DFT results

We ran DFT-LDA on Cu5 Ru1 Ti6 (010) (space group No. 35) (film thickness 6.5 Å) (remark: doubtful: it includes the strain energy of another functional's geometry) and found that its γ<sub>surf</sub> is 2.20 J/m^2.